Simulation summary

When Ga_Ge (site 7 of 9) in ordered Sn₀.₂₅Ge₀.₅₆₂₅Si₀.₁₈₇₅ (P1, #1) (1 in 18) is calculated with PET-OMat-S (machine-learned potential), the energy of substitution is 0.12 eV. We ran HSE06 on Mn substituting for Fe in D019 Fe3Ga (P63/mmc) (1 in 18) (remark: doubtful: it includes the strain energy of another functional's geometry) and found that its energy of substitution is 0.00 eV. We ran r2SCAN on Fe_Rh in V₆RhCu (Pm3̄, #200) (1 in 4) and found that its energy of substitution is 1.13 eV. We ran PBEsol on I substituting for Te (site 1 of 2) in Cd2Zn2SeTe3 (C2) (1 in 12) and found that its energy of substitution is 0.73 eV.